Computed values

Formula; Space group; Functional; Remark; Average electron effective mass [m0]
Ti2Ag4SeSTe4; Cm; BEEF-vdW; -; 0.60
InCs2Sb; Amm2; revTPSS; doubtful; 0.48
LuBiO4; C2/c; MVS; -; 0.32
Mg4AsPN6; Cm; r2SCAN; -; 0.34